DFT results

Within r2SCAN+D4, GaOBr [Pca21] is found to have a calculated energy gap of 2.5 eV.

monoclinic Be3Cl2F4 [C2/c] was studied in HSE06 hybrid DFT, where its calculated energy gap equals 8.0 eV.